We ran r²SCAN on shandite-type Ni3In2S2 and found that its net moment is 0.0 μB/atom. When hexagonal CsCrF4 [P-62m, No. 189] is calculated with r2SCAN+U, the net moment is 0.0 μB/atom. When orthorhombic CuBSeS [I2_12_12_1, No. 24] is calculated with r²SCAN, the net moment is 0.0 μB/atom. We ran r²SCAN on Tb2C2Te [C2/c] (remark: 4f moments left out) and found that its net moment is 0.0 μB/atom. When tetragonal BeCdSn2As4 [I-4, No. 82] is calculated with r²SCAN, the net moment is 0.0 μB/atom. When tetragonal Sr2ZnTeO6 [I4/m, No. 87] is calculated with r2SCAN+U, the net moment is 0.0 μB/atom. When orthorhombic CdSiAsP [I2_12_12_1, No. 24] is calculated with r²SCAN, the net moment is 0.0 μB/atom. We ran r2SCAN+rVV10 on monoclinic lead sesquioxide [P2_1/c, No. 14] and found that its net moment is 0.0 μB/atom. We ran r2SCANh on monoclinic Al2VO5 [C2/c, No. 15] and found that its net moment is 0.0 μB/atom. We ran rev-vdW-DF2 on CdIn2F4 [I4/mmm] and found that its net moment is 0.0 μB/atom. We ran r²SCAN on cryolite-type sodium yttrium chloride and found that its net moment is 0.0 μB/atom. We ran r²SCAN on KTlSiSe3 [C2/m] and found that its net moment is 0.0 μB/atom. When HgAl2S4 [Fd-3m] is calculated with r²SCAN, the net moment is 0.0 μB/atom. When Na6Cu9(PO4)8 [P-1] is calculated with r2SCAN+U (remark: the magnetic order is undecided), the net moment is 0.0 μB/atom. When orthorhombic strontium zirconium selenide [Pnma, No. 62] is calculated with HSE06+D3, the net moment is 0.0 μB/atom. When Hf3Co8Ga [R3m] is calculated with r²SCAN (remark: the magnetic order is undecided), the net moment is 0.8 μB/atom.